Computed values

compound & space group & system & functional & remark & highest phonon wavenumber at q = 0 (without LO–TO splitting) [cm-1] \\
\hline
Pb4SnSTe4 & R-3m & +1% biaxial strain in the (10-10) plane & HSE06 & without LO-TO splitting & 184 \\